Calculated properties

At the MACE-MPA-0 (machine-learned potential) level, NbSi2O6 (space group P-31m) shows a bulk modulus K of 246 GPa.

According to GGA-PBEsol, tetragonal ZrPd5Zn (space group P4/mmm) has a bulk modulus K of 162 GPa.

At the r²SCAN level, rhombohedral Rh4CoSi2 (space group R-3m) shows a bulk modulus K of 228 GPa.

According to GFN1-xTB (tight binding), tetragonal Pb4MgSeTe4 (space group I4/mmm) has a bulk modulus K of 84 GPa.

At the r²SCAN level, Ru2PtNiAl4 (space group P4mm) shows a bulk modulus K of 202 GPa.

According to PET-OMAD-S (machine-learned potential), Hf2Zr2C3O (space group R-3m) (at 15 GPa) has a bulk modulus K of 268 GPa.

At the PET-OMAD-S (machine-learned potential) level, orthorhombic NbV5 (space group Cmmm) shows a bulk modulus K of 159 GPa.

According to GGA-PBEsol, monoclinic Ag2Sb2MnTe6 (space group C2/m) has a bulk modulus K of 46 GPa.